monoclinic hafnium dioxide, Co_{Hf}, net spin 3 μB at charge +2 and 2 μB at charge +1, in a metastable form at charge +1 by r²SCAN (remark: the same atoms are lower as another defect; the spin is unsure; one charge would lose its carrier to a band) => mass-weighted displacement ΔQ between charge states +2 and +1 2.42 amu^½ Å, maximum atomic displacement between charge states +2 and +1 0.20 Å
beta-Si3N4 [P63/m], Sb on N's site, on the N site with 3 Si neighbours at a mean 1.74 Å, net spin 0 μB at charge -2 and 1 μB at charge -3 by r²SCAN (remark: it has rearranged away from the named sites; one charge is never the lowest (negative U)) => mass-weighted displacement ΔQ between charge states -2 and -3 4.18 amu^½ Å, maximum atomic displacement between charge states -2 and -3 0.33 Å